Computed values

GaAs, point defect Sr_Ga, defect charge -1, Sr relaxes away from the ideal site
functional: DFT-HSE06
remark: from a small supercell, whose images affect the defect strongly
smallest eigenvalue of the on-site force-constant matrix of Sr: 5.1 eV/Å²
intermediate principal value of the onsite force-constant tensor Φ_ii of the strontium atom: 5.1 eV/Å²
maximum principal value of the onsite force-constant tensor Φ_ii of the strontium atom: 9.7 eV/Å²

CH2CHCHCH2 adsorbed on Ru(10-15)
functional: detailed balance with unit sticking on optB88-vdW//rev-vdW-DF2
remark: the same calculation in rev-vdW-DF2 missed its lab check on binding energies
desorption rate constant at 200 °C, log10(k/s⁻¹): -14.4
desorption rate constant at 300 °C, log10(k/s⁻¹): -8.8
desorption rate constant at 400 °C, log10(k/s⁻¹): -4.9

the reaction SiHF2* → SiF2* + H* on Si-terminated IrSi(011) (axes b < a < c)
functional: harmonic transition-state theory on rev-vdW-DF2
remark: this method missed its lab check on barriers; the barrier may be far too high, as the path may not begin at the reactant's lowest pose
log10(k_f/s⁻¹) at 200 °C: 7.7
log10(k_f/s⁻¹) at 300 °C: 8.5
log10(k_f/s⁻¹) at 400 °C: 9.1
log10 k_b (s⁻¹ per site, unit coverages) at 300 °C: 5.8

cleavage of hydrogen from surface-bound N(CH3)2, with CH3NCH2 and H both staying adsorbed, on C54-TiSi2(111) terminated by silicon
functional: rev-vdW-DF2
remark: not checked against measurements
energy change of the surface reaction, each species adsorbed on its own: 0.12 eV

reaction Co(Cp)* → Co(cyclo[CCHCHCHCH])* + H* on Si-terminated CoSi2(111)
functional: RPBE//rev-vdW-DF2
remark: this method puts whole depositions too far uphill
energy change of the surface reaction, each species adsorbed on its own: 0.61 eV

β-Si3N4, point defect C_Si, charge -1, spin 1/2, about C1 symmetry, nucleus: Si with 4 N at 1.72 to 1.74 Å, 2.52 Å from the atom with the most spin
functional: r2SCAN on HSE06 geometries
remark: this charge is never the stable one; the isotropic part lacks core polarization
isotropic hyperfine interaction with the ²⁹Si nucleus: -66.9 MHz
²⁹Si anisotropic hyperfine parameter b (with A∥ = a + 2b): -3.61 MHz

In-Ga-Zn oxide (amorphous, 1:1:4 metal atomic ratio), O atom (bonded to 4 Zn; 2.86 Å from the defect) at an O vacancy holding one H (charge -1; as H on metal; the missing O was bonded to 1 In, 1 Ga and 2 Zn; nearest metals Zn at 1.6 Å, In at 1.6 Å, Zn at 2.1 Å, Zn at 2.4 Å and Ga at 2.9 Å)
functional: DFT-r2SCAN
remark: such values missed their lab check; a learned potential made the glass; it may ionize in a larger cell; metals trap two of the electrons, and in HSE06 such forms are almost never as stable as charge +1
¹⁷O NMR quadrupolar coupling parameter C_Q: -2.54 MHz
η (EFG): 0.62

substitutional Y on the Al site at the 180° domain wall lying in the (21-30) plane of wurtzite AlN, IDB* inversion boundary, one kink per 2½ unit cells, kink-migration step, biaxial strain of +4% ⊥ P, defect charge q = 0, one defect per 83 Å² of boundary
functional: PBEsol on r2SCAN+rVV10 geometries
remark: not checked against measurements
ΔE‡ of the domain-wall step through the defect, easier direction: 0.413 eV
activation energy for the domain wall to step through the defect (harder direction): 0.429 eV
overall barrier to wall passage through the defect, lower-barrier direction: 0.771 eV
overall barrier to wall passage through the defect, higher-barrier direction: 0.808 eV
activation energy for motion of an equal area of pristine domain wall: 0.581 eV

α-Al2O3 (R-3c), Cl on O's site next to a vacancy of O, charge 0, spin 1/2, about C1 symmetry, nucleus: Cl with 4 Al at 2.17 to 2.33 Å, part of the defect, 2.27 Å from the atom with the most spin
functional: DFT-HSE06
quadrupolar coupling constant C_Q of chlorine-35: 15.0 MHz
quadrupole asymmetry parameter: 0.50
spin density integrated over the atom's Voronoi cell: 0.019 electrons
s-orbital spin population in the atom's PAW sphere: 0.002 electrons
p-orbital spin population in the atom's PAW sphere: 0.002 electrons
integrated d spin density inside the atomic PAW sphere: 0.006 electrons

Al(N(CH3)2)2(N,N'-dimethylacetamidinate) adsorbed on CoAl(110) with mixed Al–Co termination, Me-amd: N,N'-dimethylacetamidinate
functional: r2SCAN+rVV10//rev-vdW-DF2
remark: the same calculation in rev-vdW-DF2 missed its lab check on binding energies; the slab's lower magnetic state isn't used
harmonic Gibbs free energy of adsorption at 10 Pa and 200 °C: -0.66 eV
harmonic Gibbs free energy of adsorption at 10 Pa and 300 °C: -0.29 eV
harmonic Gibbs free energy of adsorption at 10 Pa and 400 °C: 0.08 eV

bare (110) face of RuAl, C atom (bonded to 3 H and C; one of 2 alike) of intact adsorbed acetone, surface coverage 1.00 nm⁻²
functional: r2SCAN on r2SCAN+rVV10 geometries
atoms-in-molecules (AIM) charge on C in the ground state: 0.00 e
final-state Bader charge of C, including the core-hole charge: -1.09 e
Bader electrons gained by the adsorbate upon core-hole creation (overestimates the charge transfer): 0.52

wurtzite AlN (P63mc), Hf on Al's site next to O on N's site, in its lowest form at each charge
functional: DFT-HSE06
remark: not checked against measurements
formation enthalpy change ΔH_f of the defect (q = -1, E_F = E_VBM) at -1.5% hydrostatic volumetric strain: 260 meV
formation enthalpy change ΔH_f of the defect (q = -1, E_F = E_VBM) at +1.5% hydrostatic volumetric strain: -256 meV
strain-induced shift in formation energy under -2% in-plane biaxial strain on (001), q = -1, E_F = E_VBM: 656 meV
strain-induced shift in formation energy under +2% in-plane biaxial strain on (001), q = -1, E_F = E_VBM: -688 meV
E_form(ε = -1%) − E_form(ε = 0), uniaxial σ ∥ [100], q = -1, E_F = E_V, lowest-energy orientation: 114 meV
E_form(ε = +1%) − E_form(ε = 0), uniaxial σ ∥ [100], q = -1, E_F = E_V, lowest-energy orientation: -141 meV

(110) surface of molybdenum with a 2×1 superstructure of oxygen in threefold hollows at half-monolayer coverage, N atom (bonded to 2 C and Hf, and to Mo of the surface) of intact adsorbed Hf(NMe2)4, surface coverage 0.89 nm⁻²
functional: PBEsol ΔSCF on r2SCAN+rVV10 geometries
remark: its lab check passed, but had no case like this; partly dissociated, with a bond stretched by over 18%; at best metastable, as a reacted form is lower
N 1s core-level binding energy (CLBE, Fermi-level reference, aligned to one measured peak): 398.37 eV

a free-standing (011) film of 8 cation layers cut from polar orthorhombic (Pca21) HfO2, polar axis c, at -3% biaxial strain, with 1 × (OH⁻ added on the positive face and H⁺ added on the negative face) per 35 Å² cell
functional: one-shot HSE06 on r2SCAN+rVV10 orbitals and geometries
remark: not checked against measurements; it may have no barrier to the lower form; sensitive to the arrangement of H; only metastable
ionisation potential shift relative to the clean slab (measured from the bulk valence band maximum, averaged over the two faces): -0.51 eV

undercoordinated Si atom (two bonds to O, one to Si, one dangling) near the boundary between SiO2 and the (110) surface of Si0.75Ge0.25 strained to a Si substrate, 1.4 Å into the amorphous SiO2 from interface 1, total charge 0, reaction: Si• + H2O → Si-OH + H
functional: r2SCAN+rVV10
remark: one path at one site in one model; the released atom ends up bonded, not free; an end point may not be fully relaxed; more than one step, with one saddle converged; not checked against measurements
reverse barrier: 1.06 eV

gaseous MoCl5(SMe2), name: pentachloro(dimethyl sulfide)molybdenum
functional: r2SCAN-D4//ωB97X-D3(BJ)
remark: not checked against measurements
vertical ionization energy: 8.22 eV
vertical first electron affinity: 3.23 eV
adiabatic electron affinity (EA_a): 3.58 eV
anion vertical detachment energy: 3.62 eV

h-BN-like Al0.67Sc0.33N with 8.33% La substitution on the cation sublattice, layers constrained to be planar, in-plane cell vectors of the wurtzite phase's (0001) plane scaled by -2% biaxial strain, one special quasi-random Al28Sc16La4N48 cell
functional: HSE06 on r2SCAN+rVV10 geometries
remark: not checked against measurements
VBM relative to the wurtzite film's VBM (anion-aligned): 0.77 eV
lowest unoccupied eigenvalue with the wurtzite film's set to zero (anion alignment): -1.010 eV

gas-phase dissociative ionization e⁻ + Mo(NtBu)2(NH2)2 → Mo(NtBu)(NH2)2 + NtBu⁺ (rearranged) + 2 e⁻
functional: r2SCAN-D4//ωB97X-D3(BJ)
remark: not checked against measurements; a ground state's spin is unsure
thermochemical threshold E_th(0 K): 10.94 eV

surface reaction cyclo[C(CH3)CH2CH2CH2CH2](ads) → cyclo[C(CH3)CH2CH2CH2CH](ads) + H(ads) on Ir(211)
functional: rev-vdW-DF2
remark: not checked against measurements
energy change of the surface reaction, each species adsorbed on its own: -0.98 eV

amorphous InGaZnO4 with 6.9 OH per nm², O atom (bonded to C and Al, and to Ga of the surface) of intact adsorbed AlMe2(OiPr), coverage 0.86 per nm²
functional: PBEsol ΔSCF on r2SCAN+rVV10 geometries
remark: its lab check passed, but had no case like this; one small patch, and a learned potential made the glass; the surface is metastable, as it has a lower form; a bond of the surface opens
O 1s BE (vs. E_vac of the adsorbate-free surface, one-point calibration to experiment): 536.85 eV
binding energy offset of the oxygen 1s photoemission peak from the substrate's own peak: 2.21 eV

*CH3CH2CH → *CH3CH2C + *H on the N/Ti-terminated TiN(100) facet
functional: harmonic transition-state theory on RPBE//rev-vdW-DF2
log10(k_f/s⁻¹) at 200 °C: 3.2
log10(k_f/s⁻¹) at 300 °C: 4.9
log10(k_f/s⁻¹) at 400 °C: 6.2
log10 k_b (s⁻¹ per site, unit coverages) at 300 °C: 10.2

Si, F_i-C_Si complex, 0 charge state, S = 1/2, symmetry close to Cs
functional: r2SCAN on HSE06 geometries
remark: this charge is never the stable one; probably depends on the cell's size
sum of C atomic spin populations: 0.03 electrons
sum of F atomic spin populations: 0.02 electrons
sum of Si atomic spin populations: 0.95 electrons

sphalerite-structure Ga0.75Sc0.25N:B (2.08 at.% of cations), fully relaxed Ga35Sc12BN48 supercell, one special quasi-random structure
functional: DFT-r2SCAN
remark: not checked against measurements
unit-cell parameter a: 4.574 angstrom

aqueous Si–N cleavage of the Si(NH2)2(OH)-NHSiH3 cluster model of SiN_x with water as the reactant and H3PO4 as the promoter, 3 additional explicit water molecules, 1 M etchant, associative mechanism
functional: ωB97M-V/SMD//B3LYP-D4
remark: this method missed its lab check
electronic energy of the seventh transition state relative to the separated reactants (H transfer): -103.2 kJ/mol
electronic energy of the seventh intermediate relative to the separated reactants (adduct): -123.3 kJ/mol
electronic energy of the eighth transition state relative to the separated reactants (Si-N breaks): -94.3 kJ/mol
electronic energy change from the isolated reactants to the product complex: -108.1 kJ/mol